Calculated properties

r2SCAN+rVV10 gives TlIBr₃ in P1̄ a calculated spin-orbit-corrected direct band-gap energy of 0.86 eV.
HSE06 predicts that CuRhS2 in R3m has a calculated band gap Eg of 1.04 eV.
r2SCAN+U gives Bi₂Fe₂O₇ in Fd3̄m a 2p orbital population per O atom (occupied states) of 5.0 and a DOS-weighted average of E − EF over occupied O 2p states of -2.92 eV.
r2SCAN gives TiNi6Al in P4/mmm a real relative permittivity (n² − k²) at 633 nm of -14 and an ε″(633 nm) of 41.
r2SCAN predicts that Mg₅Pd in Cmmm has a R at λ = 450 nm of 79 %, a R at λ = 550 nm of 79 %, a R at λ = 633 nm of 76 % and a R at λ = 650 nm of 74 %.
r2SCAN+rVV10 shifted to the HSE06 gap predicts that CdIn₂Po₄ in I4̄ has a calculated E_onset − Eg of 0.09 eV, a direct absorption onset at α = 10 μm⁻¹ of 1.87 eV, a direct optical absorption coefficient α at λ = 589 nm of 27 per μm and an ideal solar cell efficiency for a 0.5 μm thick absorber with direct absorption only of 15.7 %.
HSE06 predicts that Sr₂CaIrO₆ in I4/m has a calculated minimum direct energy gap of 2.02 eV.
r2SCAN predicts that Zr₂PdGa₃ in Cm has a shear modulus of 63.8 GPa, a Young's modulus of 165 GPa, a Poisson's ratio ν of 0.29, a ρ of 7.89 g/cc, a bulk modulus B of 131 GPa and a universal anisotropy index A^U of 0.35.
r2SCAN+rVV10 predicts that LiBaScTe3 in Cmcm has an effective hole mass along the crystallographic c axis of 0.21 m0, a mh* along a of 0.66 m0 and a hole eff. mass (b direction) of 1.3 m0.
r2SCAN+rVV10 predicts that CsTlGa₂Cl₈ in R3̄ has a hole effective mass mh* in the (001) plane of 3.0 m0 and an effective hole mass along the crystallographic c axis of 35 m0.
r2SCAN shifted to the HSE06 gap gives PrOsH₅ in Cmcm a n(0) of 2.68, an optical permittivity ε_opt of 7.19, a n at 589 nm of 2.93, a Δn (long-wavelength limit) of 0.249, a birefringence Δn at 589 nm of 0.511 and a direct absorption onset at α = 1 μm⁻¹ of 2.54 eV.
r2SCAN gives MnPdSb₄ in P2/m a ΔEf of -0.22 eV per atom.
r2SCAN+U gives Ac₂FeIrO₈ in P1̄ a hole mass 7° off the (010) normal of 2.1 m0, a mh* (14° from a) of 3.5 m0 and an effective hole mass along a direction tilted 14° from the normal to the a–b plane of 9.1 m0.
r2SCAN+rVV10 predicts that C₁₇H₁₃F₄NO in P1̄ has an average electron effective mass of 22.00 m0.
r2SCAN+rVV10 predicts that La₅PtTe₄ in I4/mmm has an unscreened free-carrier plasma energy ħω_p of 2.50 eV, a minimum unscreened ħω_p over polarizations of 1.62 eV, a lowest plasmon energy of 11.82 eV, a solar absorptance at zero transmittance of 61 %, a fraction of daylight transmitted by a 10-nm-thick film of 69 % and a width of the hyperbolic region of 0.00 eV.
r2SCAN+rVV10 shifted to the HSE06 gap predicts that MgCl₂·10H₂O in C2/m has a n(0) of 1.53, an optical permittivity ε_opt of 2.34, a n at 589 nm of 1.54, a Δn (long-wavelength limit) of 0.032, a birefringence Δn at 589 nm of 0.033 and a constringence of 64.
r2SCAN predicts that Pd6PtAg in P4/mmm has a μ_0M_s of 0.23 T and a spin polarization of the density of states at the Fermi level of -60 %.
r2SCAN+U shifted to the HSE06 gap gives iron vanadate (FeVO₄) in I4̄ a n(0) of 1.79, an optical permittivity ε_opt of 3.20, a n at 589 nm of 1.87, a Δn (long-wavelength limit) of 0.009, a birefringence Δn at 589 nm of 0.012 and a constringence of 13.
r2SCAN gives Al2AmSi2O8 in P-3c1 a ⟨V_Bader⟩(Al) of 3.5 Å^3, a ⟨V_Bader⟩(Am) of 22.6 Å^3, a ⟨V_Bader⟩(Si) of 2.8 Å^3 and a ⟨V_Bader⟩(O) of 17.4 Å^3.
r2SCAN predicts that CaNbF₆ in C2/m has an average on-site plus induced spin moment μs per Nb of 1 μ_B.
HSE06 predicts that C₁₆H₁₉CrS₂ in P1̄ has a calculated band gap Eg of 3.19 eV.
r2SCAN gives LaZn₃Si in I4mm a closest Zn–Si contact distance of 2.45 Å, a shortest Zn–Zn distance of 2.53 Å and a closest La–Si contact distance of 3.19 Å.
r2SCAN+rVV10 gives C26H20MnN10O4S2 in P-1 a Vzz(Mn) of -4.86 ×10²¹ V/m², an EFG asymmetry (Mn) of 0.20, an abs(CQ) for Mn of 38.8 MHz, a highest NQR transition frequency for Mn of 11.5 MHz, a Vzz(S) of 20.3 ×10²¹ V/m² and an EFG asymmetry (S) of 0.01.
r2SCAN predicts that YbGeF₇ in P2₁ has a 5d orbital population per Yb atom (occupied states) of 0.9, a normalized first moment of the occupied Yb 5d projected density of states about the VBM of -3.66 eV, a 4f orbital population per Yb atom (occupied states) of 13, a normalized first moment of the occupied Yb 4f projected density of states about the VBM of -1.07 eV, a 4s orbital population per Ge atom (occupied states) of 0.5 and a normalized first moment of the occupied Ge 4s projected density of states about the VBM of -8.15 eV.
r2SCAN predicts that KBeMnS3 in Cmcm has a net magnetic moment μ of 0.00 μ_B/atom.
r2SCAN gives Sc5Pd4Zn in P4/mmm a λ at the reflectance dip of 420 nm and a reflectivity at the dip wavelength of 27 %.
r2SCAN predicts that LaIrGe in Pnma has a La 5d PDOS at EF (states/eV/La atom) of 0.45, a La 4f PDOS at EF (states/eV/La atom) of 0.080, an Ir 5d PDOS at EF (states/eV/Ir atom) of 0.44, a Ge 4s PDOS at EF (states/eV/Ge atom) of 0.034 and a Ge 4p PDOS at EF (states/eV/Ge atom) of 0.44.
r2SCAN predicts that YNiPt in P6̄2m has a ΔEf of -0.81 eV per atom.
r2SCAN+rVV10 gives MnGaSe₃ in Cmc2₁ a logarithmic volume derivative of the magnetic moment of 0.18 and a bulk modulus B of 31.9 GPa.
r2SCAN+U shifted to the HSE06 gap predicts that Li2MnGe3O8 in R-3m has a n(0) of 1.81, an optical permittivity ε_opt of 3.26, a n at 589 nm of 1.83, a Δn (long-wavelength limit) of 0.012, a birefringence Δn at 589 nm of 0.011 and a constringence of 49.
r2SCAN predicts that PdAuZn₂ in P4/mmm has a Fermi-level density of states g(EF) in the presence of SOC of 0.32 per eV per atom.
r2SCAN gives MnCoPtZn in F-43m a mean atoms-in-molecules (AIM) charge on Mn of 0.84 e, a mean atoms-in-molecules (AIM) charge on Co of 0.07 e, a mean atoms-in-molecules (AIM) charge on Pt of -1.29 e and a mean atoms-in-molecules (AIM) charge on Zn of 0.39 e.